Computed values

With PBEsol, we obtain for L10 GaMn (110) (15.3 Å film) (remark: doubtful: it includes the strain energy of another functional's geometry) a surface energy of 1.79 J/m2.
With HSE06@PBE, we obtain for NaSbSSe (11-20) (space group R3m) (10.2 Å film) a computed smallest direct gap of 1.625 eV.
With PBE+D3, we obtain for a neutral vacancy on the In sublattice (next to 3 As and 1 P) in Ga2In2PAs3 (space group R3m) (32-atom cell, from the pure elements) (remark: doubtful: it includes the strain energy of another functional's geometry) a formation energy of 2.93 eV.
With PBEsol, we obtain for the (110) surface of FeAl (space group Pm-3m) (10.2 Å film) a net magnetic moment of 0.64 μB/atom.
With HSE06, we obtain for a (010) slab of SrCl2 (about 13 Å thick) an ionization energy of 8.50 eV.
Calculations on a Ge atom occupying an Al lattice site (site 1 of 2) in Al2ZnSe4 (space group I-4) (1 in 10) with PBE yield a lattice constant a of 5.628 Å, a lattice constant c of 11.08 Å, a mean distance from the doped site to its 4 nearest neighbours of 2.571 Å and a change in volume per atom of 0.803 %.
With r2SCAN, we obtain for Ta substituting for Hf (site 1 of 2) in Hf2Si3C5 (space group Cm) (1 in 6) (remark: doubtful: the moment doesn't fit the electron count, so bands are partly filled on this k-mesh) a computed widest gap near the Fermi level of 0.275 eV and a computed gap between filled and empty levels of 0.000 eV.
Calculations on δ-TiN (001) (18.9 Å film) with PBEsol yield a work function of 2.99 eV. In the lab, TiN (Fm-3m) shows a work function of 3.74 eV (approximate value).